First-principles data

AlIn2PSb2 (space group Cm, #8) by PET-OMat-S (machine-learned potential) => shear modulus (Hill average) 25.44 GPa, Young's modulus (Hill average) 64.77 GPa, Poisson's ratio (Hill average) 0.273, Vickers hardness (empirical estimate) 3.841 GPa, longitudinal speed of sound in a polycrystal 4.121 km/s, transverse speed of sound in a polycrystal 2.302 km/s
TiZrN2O (space group C2/m, #12) by MACE-MPA-0 (machine-learned potential) => shear modulus (Hill average) 78.79 GPa, Young's modulus (Hill average) 203.7 GPa, highest zone-centre vibration of the computed cell 578.2 cm⁻¹, Poisson's ratio (Hill average) 0.293, longitudinal speed of sound in a polycrystal 7.443 km/s, transverse speed of sound in a polycrystal 4.029 km/s
TiMnIrSn (space group F-43m) by DFT (LDA) => shear modulus (Hill average) 102.7 GPa, Young's modulus (Hill average) 269.1 GPa, elastic constant C11 362.4 GPa, elastic constant C12 173.3 GPa, elastic constant C44 108.5 GPa, Poisson's ratio (Hill average) 0.310
Ta2Nb2CN3 (space group P3m1, #156) by PET-MAD-S 1.6 (machine-learned potential) => shear modulus (Hill average) 192.1 GPa, Young's modulus (Hill average) 464.3 GPa, elastic constant C11 483.7 GPa, elastic constant C12 123.4 GPa, elastic constant C13 144.9 GPa, elastic constant C33 614.7 GPa